We ran HSE06 at r2SCAN's lattice on the (Be_Ga–V_Sb) defect complex in gallium(III) antimonide-I (Cs-symmetric defect, net charge 0) and found that its mean bond length d_Be–Sb from the defect Be to its 3 nearest Sb atoms (64-atom host supercell, 1×1×1 k-mesh) is 2.413 angstrom.